DFT results

Compound & Symmetry & Theory & ΔHf [eV per atom] \\
\hline
YZr2Zn2 & #63 & r2SCAN meta-GGA & -0.23 \\
ZrPtAl2 & #63 & r2SCAN meta-GGA & -0.98 \\
Tl2AsF5 & #63 & r2SCAN+rVV10 & -2.12 \\
Pb2MnPaS5 & #36 & r2SCAN meta-GGA & -1.15 \\
YNiAs2 & #129 & r2SCAN meta-GGA & -0.96 \\
PbMnBr6 & #162 & r2SCAN+U+rVV10 & -0.70 \\
Ni6RuGa & Fmmm & r2SCAN meta-GGA & -0.06 \\
NbMo & #129 & r2SCAN meta-GGA & -0.09 \\